| Crystal | Symmetry | Case | Functional | Remark | IP [eV] | experiment |
|---|---|---|---|---|---|---|
| Al3P2As(11-20) slab | P3m1, no. 156 | 3.9 Å film | DFT-PBEsol | - | 5.91 | - |
| KF (potassium fluoride) | Fm-3m, no. 225 | (110) face, 9.4 Å film | HSE06@PBE | - | 7.41 | KF (Fm-3m): ionisation energy 10.44 eV (photoelectric threshold) |
| NaGaSe2 | I4/mcm | (101) surface, 7.4 Å film | PBE0@PBE | - | 6.44 | - |
| BiSbSe3 | - | two-dimensional crystal | DFT-PBEsol | - | 5.63 | - |
| 2H-WTe2 | P63/mmc | sheet, 2 layers | B3LYP | - | 5.08 | - |
| InGaAs2(11-20) slab | P3m1, no. 156 | 8.4 Å film | PBE+D3 | - | 5.12 | - |
| NaCoOTe(11-20) slab | R3m, no. 160 | 9.8 Å film | DFT (r2SCAN) | doubtful: the cells may differ in a second way, such as a distortion that only some of them made, so their differences needn't come from the stated change | 4.05 | - |
| Pb2SnSeTe2 | Imm2 | (100) surface, 8.9 Å film | DFT (r2SCAN) | - | 4.50 | - |
| Li4AgCuSb2 | R3m | (11-20) surface, 9.2 Å film | DFT-PBE | - | 3.50 | - |
| HfSn2S6 | C2/m | sheet, 2 layers | DFT (r2SCAN) | - | 6.90 | - |
| SnPtS2Se2 | C2/m, no. 12 | two-dimensional crystal, 2 layers | vdW-DF2 | - | 6.14 | - |
| MgTe (magnesium telluride) | P6_3mc, no. 186 | (10-10) face, 3.9 Å film | HSE06@PBE | - | 6.32 | - |